First-principles data

(11$\bar{2}$0) Nb$_2$BAs surface (space group P6$_3$/mmc), 8.4 Å thick | r2SCAN+D3(BJ) | surface energy: 3.15 J/m²
(11$\bar{2}$0) Hf$_2$NbMoC$_4$ surface (space group R3m), 6.4 Å thick | HSE (remark: doubtful: it includes the strain energy of another functional's geometry) | surface energy: 3.25 J/m²
(1 0 0) IrIn$_5$ surface (space group I4/mcm), 10.6 Å thick | BEEF-vdW (remark: doubtful: it includes the strain energy of another functional's geometry) | surface energy: 0.50 J/m²
(10$\bar{1}$0) delafossite YCuO$_2$ surface (space group R$\bar{3}$m), 6.1 Å thick | GGA-PBEsol | surface energy: 1.62 J/m²
NbRhAl2 (space group P4/mmm), (110) surface, 10.4 Å film | DFT-LDA (remark: doubtful: it includes the strain energy of another functional's geometry) | surface energy: 2.18 J/m²
(0 0 1) Pt$_5$B$_2$ surface (space group C2/c), 11.4 Å thick | HSE (remark: doubtful: it includes the strain energy of another functional's geometry) | surface energy: 1.76 J/m²
(11$\bar{2}$0) IrCu$_3$ surface (space group R$\bar{3}$m), 6.5 Å thick | r²SCAN | surface energy: 2.15 J/m²
(10$\bar{1}$0) CsH surface (space group P6$_3$/mmc), 11.2 Å thick | SCAN+rVV10 (remark: doubtful: it includes the strain energy of another functional's geometry) | surface energy: 0.24 J/m²